Calculations on Zr5TiN6 (No. 164) (compare: mixture) with DFT (PBEsol) yield an E_g (PBEsol) of 0.00 eV.
With DFT (PBEsol), we obtain for InWO4 (No. 62) (compare: mixture) an E_g (PBEsol) of 3.05 eV.
Calculations on Y5Ir2Bi (No. 140) (compare: mixture) with DFT (PBEsol) yield an E_g (PBEsol) of 0.00 eV.
With DFT (PBEsol), we obtain for Cu11CoIn4S16 (P-4m2) (compare: mixture) an E_g (PBEsol) of 0.00 eV.
Calculations on SrCu9Zn4 (I4/mcm) (compare: mixture) with DFT (PBEsol) yield an E_g (PBEsol) of 0.00 eV.